amorphous In51Ge26Si23 oxide was studied in r²SCAN+rVV10 (remark: a learned potential made the glass), where its Born effective charge averaged over Ge atoms equals 3.41 e, its Born effective charge averaged over In atoms equals 3.25 e, its Born effective charge averaged over O atoms equals -1.88 e and its Born effective charge averaged over Si atoms equals 3.24 e.

amorphous Al50La30Y13Ti7 oxide was studied in r²SCAN+rVV10 (remark: a learned potential made the glass), where its optical dielectric constant equals 3.52 and its static dielectric constant equals 16.7.

a-Zr0.52Ba0.33Hf0.15O1.67 was studied in r²SCAN+rVV10 (remark: a learned potential made the glass; this method failed its lab check; its conductivities tend to be low), where its Allen-Feldman thermal conductivity at 100 K equals 0.355 W/(m·K), its Allen-Feldman thermal conductivity at 150 K equals 0.475 W/(m·K), its Allen-Feldman thermal conductivity at 200 K equals 0.561 W/(m·K), its Allen-Feldman thermal conductivity at 250 K equals 0.620 W/(m·K), its Allen-Feldman thermal conductivity at 400 K equals 0.711 W/(m·K) and its Allen-Feldman thermal conductivity at 500 K equals 0.738 W/(m·K).

Within HSE06, zirconium-site niobium in a-Zr0.1818Al0.1818O0.6364 (remark: this method failed its lab check; a learned potential made the glass) is found to have a standard deviation of the (+1/0) charge transition level above the VBM across sites of 0.22 eV and a standard deviation of the (0/-1) charge transition level above the VBM across sites of 0.28 eV.

Within r²SCAN+rVV10, amorphous Zr62Ti38 oxide (remark: a learned potential made the glass) is found to have a specific mass of 4.98 g cm⁻³.

Within r²SCAN+rVV10, an amorphous solid of 72.2% SiO2, 27.8% Na2O by moles (remark: a learned potential made the glass) is found to have a Cahill-Pohl lower limit to the thermal conductivity at 300 K of 0.96 W/(m·K), a high-temperature minimum thermal conductivity (Cahill model) of 1.1 W/(m·K), a longitudinal acoustic (LA) sound velocity v_LA of 5.09 km s⁻¹ and a transverse sound speed c_T of 3.01 km s⁻¹.

Within r2SCAN, amorphous Ca63Ni24Ta13 alloy (remark: a learned potential made the glass) is found to have a gravimetric density of 3.362 g cm⁻³, an average coordination number Z of 11.964, a mean nearest-neighbour bond distance of 3.445 Å and an energy of formation of 0.060 eV/atom.

Within r²SCAN+rVV10, amorphous C39Si31N30 at 3.157 g/cm³ (remark: a learned potential made the glass; this method failed its lab check; its conductivities tend to be low) is found to have an Allen-Feldman thermal conductivity at 100 K of 0.506 W/(m·K), an Allen-Feldman thermal conductivity at 150 K of 0.854 W/(m·K), an Allen-Feldman thermal conductivity at 200 K of 1.13 W/(m·K), an Allen-Feldman thermal conductivity at 250 K of 1.34 W/(m·K), an Allen-Feldman thermal conductivity at 400 K of 1.70 W/(m·K) and an Allen-Feldman thermal conductivity at 500 K of 1.82 W/(m·K).

Within a learned potential, a-Si0.4Y0.4La0.2OxNy (N/(N+O) = 0.19) is found to have a specific mass of 4.598 g cm⁻³, a number density of atoms of 71.514 atoms/nm³ and a coordination number averaged over all cations of 5.675.

Within r²SCAN+rVV10, a-Ti0.5Hf0.33Al0.17O1.915 (remark: a learned potential made the glass) is found to have an optical dielectric constant of 4.83 and a static dielectric constant of 23.9.

Within r²SCAN+rVV10, a-Si0.54B0.21Al0.16Y0.09OxNy (N/(N+O) = 0.47) (remark: a learned potential made the glass) is found to have a constant-volume specific heat (harmonic approximation, 500 K) of 0.919 kJ/(kg K) and a constant-volume specific heat (harmonic approximation, 600 K) of 0.983 kJ/(kg K).

Within HSE06, scandium-site niobium in a-Sc0.4O0.6 (remark: this method missed its lab check; a learned potential made the glass; only 3 of 6 sites gave a value) is found to have a 1σ site-to-site variation in the vertical trap level above E_V, charge state change -1 to 0 of 0.12 eV.

a-Ge27In18Se29Te26 was studied in r²SCAN with HSE06's shift (remark: a learned potential made the glass), where its refractive index at 1550 nm equals 3.694.

a-Si0.68Ge0.22Al0.1O1.95 was studied in r²SCAN+rVV10 (remark: a learned potential made the glass), where its gravimetric density equals 2.631 g cm⁻³, its elastic modulus (E) equals 68.606 GPa, its average number of nearest neighbors per cation equals 4.000, its mean nearest-neighbour bond distance equals 1.661 Å and its energy of formation equals -2.675 eV/atom.

Within r²SCAN+rVV10, a-Al0.84Hf0.16O1.58 (remark: a learned potential made the glass) is found to have a Born effective charge averaged over Al atoms of 2.82 e, a Born effective charge averaged over Hf atoms of 4.46 e and a Born effective charge averaged over O atoms of -1.96 e.

Hafnium-site tellurium in a-Hf0.1667Si0.1667O0.6667 (mean over sites) was studied in r2SCAN (remark: the same calculation in HSE06 failed its lab check; a learned potential made the glass), where its trap level E_t − E_v (+/2+) equals 0.47 eV, its trap level E_t − E_v (0/+) equals 0.16 eV, its trap level E_t − E_v (-/0) equals 3.35 eV and its trap level E_t − E_v (0/2+) equals 0.32 eV.

Oxygen-site fluorine in a-Si0.3333O0.6667 (mean over sites) was studied in HSE06 (remark: this method failed its lab check; a learned potential made the glass; HSE06 spreads holes too much in silica), where its U_eff = E(q+1) + E(q−1) − 2E(q) at q = 0 equals 0.33 eV.

a-In0.53Al0.21Zn0.16Sn0.1O1.47 was studied in r²SCAN+rVV10 (remark: a learned potential made the glass; this method failed its lab check; its conductivities tend to be low), where its Allen-Feldman thermal conductivity at 600 K equals 0.896 W/(m·K).

Within r²SCAN+rVV10, a-Zr0.5Bi0.25W0.25O2.125 (remark: a learned potential made the glass; this method failed its lab check; its conductivities tend to be low) is found to have an Allen-Feldman thermal conductivity at 100 K of 0.331 W/(m·K), an Allen-Feldman thermal conductivity at 150 K of 0.451 W/(m·K), an Allen-Feldman thermal conductivity at 200 K of 0.540 W/(m·K), an Allen-Feldman thermal conductivity at 250 K of 0.604 W/(m·K), an Allen-Feldman thermal conductivity at 400 K of 0.711 W/(m·K) and an Allen-Feldman thermal conductivity at 500 K of 0.745 W/(m·K).

a-Al0.85La0.15O1.5 was studied in r²SCAN+rVV10 (remark: a learned potential made the glass), where its constant-volume specific heat (harmonic approximation, 100 K) equals 0.205 kJ/(kg K), its constant-volume specific heat (harmonic approximation, 150 K) equals 0.337 kJ/(kg K), its constant-volume specific heat (harmonic approximation, 200 K) equals 0.451 kJ/(kg K), its constant-volume specific heat (harmonic approximation, 250 K) equals 0.544 kJ/(kg K), its constant-volume specific heat (harmonic approximation, 300 K) equals 0.617 kJ/(kg K) and its constant-volume specific heat (harmonic approximation, 400 K) equals 0.717 kJ/(kg K).

Within r²SCAN+rVV10, a-B0.67Si0.33O1.665 (remark: a learned potential made the glass) is found to have a constant-volume specific heat (harmonic approximation, 500 K) of 1.12 kJ/(kg K) and a constant-volume specific heat (harmonic approximation, 600 K) of 1.21 kJ/(kg K).

Within r2SCAN, a-Si0.79Al0.11Mg0.1O1.845 (remark: a learned potential made the glass) is found to have a static dielectric constant of 4.635.

a-Sn0.49Zn0.26In0.25O1.615 was studied in r²SCAN+rVV10 (remark: a learned potential made the glass; this method failed its lab check; its conductivities tend to be low), where its Allen-Feldman thermal conductivity at 300 K equals 0.787 W/(m·K) and its thermal diffusivity (300 K) equals 0.314 mm²/s.

Within r²SCAN+rVV10, a-Si0.79Ti0.13Al0.08O1.96 (remark: a learned potential made the glass) is found to have a Cahill-Pohl lower limit to the thermal conductivity at 300 K of 1.0 W/(m·K), a high-temperature minimum thermal conductivity (Cahill model) of 1.1 W/(m·K), a longitudinal acoustic (LA) sound velocity v_LA of 5.70 km s⁻¹ and a transverse sound speed c_T of 3.35 km s⁻¹.